ZB GaN containing 12.5% magnesium and 12.5% titanium (cation basis), cell and ions relaxed to zero stress, single Ga36Mg6Ti6N48 SQS cell | r2SCAN (remark: not checked against measurements) | energy relative to the wurtzite phase: 3.4 meV per formula unit